We ran r2SCAN+rVV10 on the reaction Si-O + H2S → Si-SH + H-O of one molecule with one Si-O bond in Si₂N₂O (amorphous) (with the unreacted molecule next to a single site chosen for low TS energy (bond length 1.63 Å, attacked Si bound to 3 O and 1 N, leaving O bound to 2 Si at 122° to the bond)) (remark: a learned potential made the glass) and found that its Bader charge of the attacked Si is 3.19 e, its Bader charge of the leaving O is -1.63 e, its Bader charge of the molecule's S is -0.01 e and its Bader charge of the transferred H is 0.02 e. When an O atom (bonded to 1 Ga and 2 Zn at 1.81 to 1.96 Å) in Ga-Zn-O in the amorphous phase (Ga:Zn at. ratio 1:1) (undefected host, quenched structure no. 5) is calculated with LAK on r2SCAN geometries (remark: such values missed their lab check; a learned potential made the glass), the quadrupole coupling C_Q of ¹⁷O is 3.89 MHz. When an In atom (bonded to 6 O at 2.02 to 2.27 Å) in amorphous In-Ga oxide (In:Ga = 2:1) (defect-free, quenched sample 6) is calculated with r2SCAN with semicore states (remark: such values missed their lab check, which had only other elements; a learned potential made the glass), the quadrupole coupling C_Q of ¹¹⁵In is -219 MHz. When substitutional As on a Si site at the tetragonal MoSi₂(110)/bcc Ta(110) coincidence interface (solute replaces Si, solute–interface distance 1.2 Å, concentration 1 atom per 1.06 nm², surface meshes matched 3:7, azimuthal rotation 24.7°, epitaxial strains in Ta of 1.4% and -3.1%) is calculated with r2SCAN (remark: not checked against measurements; an idealized interface, with no sites tried inside the Ta), the segregation energy from a substitutional site in bulk MoSi2 (negative if bound) is -0.44 eV. We ran RPBE on rescaled r2SCAN geometries on the Zr_Cu–Cl_Cu defect pair in copper (space group #225) (separated by 2.56 Å, their lattice sites by 2.53 Å, 2 host atoms adjacent to both, 108-site supercell) (remark: the same calculation in r2SCAN missed its lab check on indium's pairs in Cu and Ag) and found that its binding energy (positive if they attract) is 0.306 eV. We ran HSE06 on r2SCAN geometries on an In atom (bonded to 5 O; 2.59 Å from the defect) at interstitial H (charge -1; as a hydroxyl; nearest metals In at 2.6 Å, In at 2.6 Å, Zn at 2.8 Å, In at 2.9 Å and Zn at 3.1 Å) in amorphous In-Ga-Zn oxide (In:Ga:Zn = 2:1:2) (remark: such values missed their lab check, which had only other elements; a learned potential made the glass; it may ionize in a larger cell; metals trap two of the electrons, and in HSE06 such forms are almost never as stable as charge +1) and found that its quadrupole coupling C_Q of ¹¹⁵In is -255 MHz. When Si at an interstitial site in hexagonal cadmium sulfide (under the most favourable growth conditions for the dopant, Δμ_Si = 0 eV relative to the elemental phase) is calculated with r2SCAN+rVV10 with HSE06 band edges (remark: a lower state may be missing; not checked against measurements), the formation energy with Fermi level at valence band top (charge -1) is 5.71 eV and the formation energy with Fermi level at valence band top (charge -2) is 8.30 eV. We ran rev-vdW-DF2//r2SCAN+rVV10 on the ligand transfer F* + In(CH3)3 → CH3* + InF(CH3)2, which hands CH3 to a top Al atom (originally bonded to 2 O and 2 F) on fluorinated α-Al2O3(0001), with 10.2 F per nm² (1.37 nm² cell) (remark: not checked against measurements; the starting site has a lower form) and found that its adsorption energy before reaction (negative if bound) is -1.14 eV, its reaction energy (from the separated reactants to the separated products) is 0.28 eV, its reaction energy (from the separated reactants to the adsorbed products, before desorption) is -1.26 eV and its desorption energy of the gaseous product is 1.54 eV. When an Ir-on-In substitution in indium nitride (chemical potentials referenced to the elemental phases) is calculated with r2SCAN with HSE06 band edges (remark: an unsure finite-size correction; not checked against measurements), the formation energy with Fermi level in mid gap is 1.64 eV and the most stable charge with Fermi level in mid gap is 2 e. When an O self-interstitial in HZO (space group #7) (spin state with total moment 0 μB for defect charge +2 and 1 μB for defect charge +1, metastable form of the defect at charge +2) is calculated with HISS (remark: one charge is never the lowest (negative U)), the mass-weighted displacement ΔQ between the charge states (+2/+1) is 5.57 amu^½ Å and the largest displacement of an atom between the charge states (+2/+1) is 0.69 Å. When an In atom (bonded to 5 O; to 6 O without the defect; 2.46 Å from the defect) at an O vacancy (charge 0; the missing O was bonded to 4 In; nearest metals In at 1.4 Å, In at 2.0 Å, In at 2.4 Å, In at 2.5 Å and Zn at 3.3 Å) in In-Zn-O in the amorphous phase (In:Zn at. ratio 1:1) is calculated with LAK on r2SCAN geometries (remark: such values missed their lab check, which had only other elements; a learned potential made the glass), the quadrupole coupling C_Q of ¹¹⁵In is 284 MHz. When O on As's site in zinc-blende AlAs (space group F-43m) (charge -1, Cs symmetry, local vibrational mode: the 5th highest of 8, mostly of atoms other than the defect's O, in a phonon gap) is calculated with r2SCAN (remark: its lab check passed, but had no case like this), the harmonic wavenumber is 260 cm-1. When the reaction Si-H* + InMe2(dmp) → Si-InMe(dmp)* + CH4 (ligand exchange on a hydrogen-ended surface; dmp = 3-dimethylaminopropyl) on Si(100)-(2×1), with one H on each dimer atom (1.18 nm² cell) is calculated with rev-vdW-DF2//r2SCAN+rVV10 (remark: not checked against measurements; includes a rearrangement after desorption), the overall barrier (largest rise from any state to a later one, desorption included) is 1.18 eV. When an O atom (bonded to 3 In and 1 Zn; 3.56 Å from the defect) at interstitial H (charge +1; as a hydroxyl; nearest metals Ga at 2.7 Å, In at 2.7 Å, In at 2.8 Å, In at 2.9 Å and In at 3.0 Å) in amorphous indium gallium zinc oxide with an atomic ratio of In:Ga:Zn = 4:1:1 is calculated with LAK on r2SCAN geometries (remark: such values missed their lab check; a learned potential made the glass; includes a lasting rearrangement of the glass), the quadrupole coupling C_Q of ¹⁷O is -2.05 MHz. When Ir(CH₂CH)(acac) on Ir(100) (acac: acetylacetonate) is calculated with r2SCAN+rVV10//rev-vdW-DF2 (remark: the same calculation in rev-vdW-DF2 missed its lab check), the formation energy (against Ir(s), CH4(g), H2O(g) and H2(g)) is 5.85 eV. When Zn(hfac)2(s) (molecular solid, space group C2/c, 4 f.u. per primitive cell, ordered approximation to the disordered crystal) is calculated with r2SCAN+rVV10//rev-vdW-DF2 (remark: the same calculation in rev-vdW-DF2 missed its lab check on differences between like compounds; melting and decomposition are ignored), the log10 of the vapor pressure in Pa (75 °C) is -1.7 and the log10 of the vapor pressure in Pa (125 °C) is 0.7.